Computed values

C16H10ClN3O2Zn (P2_1/m); r2SCAN+rVV10; C11 37.9 GPa; C12 19.9 GPa; C13 15.9 GPa; C22 138 GPa; C23 11.5 GPa; C33 21.6 GPa
Na4NiRhO6 (C2); r2SCAN+U shifted to the HSE06 gap; n (λ = 589 nm, E at 25° to a) 2.27; refractive index at 589 nm in a direction 35° from the b axis 1.87; RI at 589 nm (37° from the c axis) 2.31
Ca2AgAl7 (P4mm); r²SCAN; mean interband ε″ (800–2500 nm) 30
Rb4ScPu3Se8 (R-3m); r2SCAN+rVV10 shifted to the HSE06 gap; ordinary-ray index of refraction at a wavelength of 589 nm 2.80; n_c(589 nm) 2.26
Pb3CdCl8 (C222); r2SCAN+rVV10 shifted to the HSE06 gap; n_a(589 nm) 2.03; refractive index along the b axis at 589 nm 1.99; n_c(589 nm) 2.09
GdRu2B2 (Fddd); r²SCAN (remark: metallic, and in good metals electrons carry most of the heat); electronic contribution to the thermal conductivity (WF law, PBEsol, 300 K) 14 W/m-K; Pugh ratio (K/G) 3.20; compressional wave velocity 5.52 km/s; shear wave velocity 2.59 km/s; average sound velocity 2.92 km/s; T_Debye 357 K; κ_ph,min 1.0 W/m-K
CsRbK2OI2 (I4mm); r2SCAN+rVV10; ΔE_hull 3 meV/atom; cohesion energy 2.86 eV/atom; mass per unit volume 3.58 g/cm3; formation energy per atom including spin-orbit coupling -1.533 eV/atom
Na2(SH)Br (P2_1/m); r²SCAN; electron m* at 8° relative to [101] 0.37 m₀; electron effective mass perpendicular to that direction 0.35 m₀
LiAcRuH6 (P-6m2); HSE; theoretical band-gap energy 0.99 eV
La8GaBi5 (I-4); r2SCAN+rVV10; density of states at the Fermi energy including spin-orbit interaction 0.69 per eV per atom
Ca2SnSbO6 (P2_1/m); r²SCAN; average Ca Bader charge 1.61 e; average Sn Bader charge 2.48 e; average Sb Bader charge 2.52 e; average O Bader charge -1.37 e
La3Ag2Au (Cmmm); r²SCAN; Drude plasma energy ħΩ_p 4.55 eV; root mean square (RMS) electron velocity on the Fermi surface 5.48 ×10⁵ m/s; ρ_0 × λ 13.5 ×10⁻¹⁶ Ω m²; ω_p,min 4.29 eV; largest principal value of ω_p 4.70 eV; product of resistivity and electron mean free path along the most favourable axis 12.7 ×10⁻¹⁶ Ω m²
RbNa2CrH6 (Pnnm); r2SCAN shifted to the HSE06 gap; energy at which direct absorption first reaches 1 per micrometre 4.42 eV; theoretical excess of the optical onset over the energy gap 0.42 eV; energy at which direct absorption first reaches 10 per micrometre 5.04 eV; α_dir(589 nm) 0.00 per μm; ideal solar cell efficiency η (thickness L = 0.5 μm, direct absorption) 0.0 %
BaIn2Sb2 (P6_3/mmc); r2SCAN+rVV10; Sb 5s-band center vs. E_F (occupied states) -9.73 eV; Sb 5p PDOS per atom integrated over occupied states 4.0; Sb 5p-band center vs. E_F (occupied states) -2.80 eV
In5Ga4Sn2 (C2/m); r²SCAN; R at λ = 450 nm 84 %; R at λ = 550 nm 84 %; R at λ = 633 nm 84 %; R at λ = 650 nm 84 %
SrIr3Si2 (Imma); r²SCAN; bulk modulus B 186 GPa
NH4B3H8 (Cmcm); r2SCAN with spin–orbit coupling; energy separation of the spin-split valence bands 0.00 meV; k-linear spin-splitting coefficient of the valence band 0.00 eV Å; CB spin splitting 0.00 meV; spin-splitting coefficient α for conduction electrons 0.00 eV Å
Y4Ga5Ge2 (P2/m); r²SCAN; C46 0.0 GPa
Fr2TlF5 (P4/mmm); r²SCAN; Tl 6s PDOS per atom integrated over occupied states 0.7; centroid of the occupied Tl 6s PDOS (E_VBM = 0) -4.58 eV; Tl 6p PDOS per atom integrated over occupied states 0.6; centroid of the occupied Tl 6p PDOS (E_VBM = 0) -2.80 eV; F 2p PDOS per atom integrated over occupied states 5.7; centroid of the occupied F 2p PDOS (E_VBM = 0) -1.28 eV
SrBi3CuS6 (Pmc2_1); r2SCAN shifted to the HSE06 gap with spin–orbit coupling; n_a(589 nm) 3.98; refractive index along the b axis at 589 nm 4.04; n_c(589 nm) 3.34
La2Pt4CuSi3 (P-4m2); r²SCAN; shortest Pt–Si distance 2.40 Å; shortest Pt–Cu distance 2.50 Å; shortest La–Cu distance 3.20 Å
TlMnAlF6 (Imma); r2SCAN+U; b-axis hole effective mass 45 m₀
SrPuI4 (C2/m); r2SCAN+rVV10; average QTAIM atomic volume of Sr 20.3 Å^3; average QTAIM atomic volume of Pu 25.8 Å^3; average QTAIM atomic volume of I 53.3 Å^3
LiTl4I5 (R-3m); r2SCAN+rVV10; shortest Li–I distance 3.12 Å; shortest Tl–I distance 3.45 Å
CsUBr5 (C2/c); r2SCAN+U; b-axis hole effective mass 20 m₀; hole band mass in a direction inclined at 3° to [100] 22 m₀
calcium triphosphide (C2/m); r²SCAN; b-axis hole effective mass 0.22 m₀; valence-band hole effective mass at an angle of 11° to the reciprocal axis c* 0.90 m₀; hole band mass in a direction inclined at 11° to [100] 5.3 m₀
EuHf2N3 (P-3m1); r²SCAN; density of states at the Fermi energy including spin-orbit interaction 0.28 per eV per atom
Sc4NiGe8 (Pmm2); r²SCAN; C_abs/V of a small sphere in water (400–700 nm) 13 μm²/μm³; C_abs/V of a small sphere in water (700–1350 nm) 5.4 μm²/μm³
La6CoIrIn2 (I4/mmm); r²SCAN; bare intraband plasma frequency ħω_p 3.13 eV; lowest of the three principal unscreened plasma energies 2.73 eV; lowest plasmon excitation energy 10.82 eV; plasmonic quality factor −ε_1/ε_2 at 633 nm 0.09; absorptance averaged over the solar spectrum in the opaque limit 42 %; visible light transmission (VLT) through a 10 nm film 27 %
C12H9ClMnN8 (P-1); r2SCAN+rVV10; V/N 10.9 Å³/atom
P2NHF4 (P2_1/c); r2SCAN+rVV10; average P Bader charge 2.36 e; average N Bader charge -1.89 e; average H Bader charge 0.48 e; average F Bader charge -0.83 e
Pt2ZrGa (Fm-3m); r²SCAN; Pt 5d PDOS per atom integrated over occupied states 9.0; Pt 5d-band center vs. E_F (occupied states) -3.82 eV; Zr 4d PDOS per atom integrated over occupied states 2.9; Zr 4d-band center vs. E_F (occupied states) -3.63 eV; Ga 4s PDOS per atom integrated over occupied states 1.2; Ga 4s-band center vs. E_F (occupied states) -7.36 eV